Calculated properties

[HSE06] oxygen vacancy with an added chlorine atom near the interface of Al2O3 deposited on cation-terminated In0.5Ga0.5As(001), 0.1 Å into the In0.5Ga0.5As from interface 1, its upper cation-terminated (001) face against Al2O3 (remark: one site in one model; its depth differs with its charge): integrated spin density in charge state 0 = 1 μ_B, length of the shortest bond formed by the Cl atom, with In, charge state 0 = 2.617 Å, intrinsic atomic orbital charge, Cl atom, q = 0 = -0.35 e, largest local magnetic moment by Hirshfeld analysis, on In, charge state 0 = 0.21 μ_B
[rev-vdW-DF2] one Ga dopant atom occupying a lattice site in the surface plane of FM Ni(100) (remark: this method missed its lab check on pure metals): energy to replace one nickel atom with gallium, referred to gaseous GaH3 less 3/2 H2 and to ferromagnetic solid nickel = -3.11 eV, segregation energy relative to the equivalent site 5.2 Å below the surface (negative if this site is favored) = -0.58 eV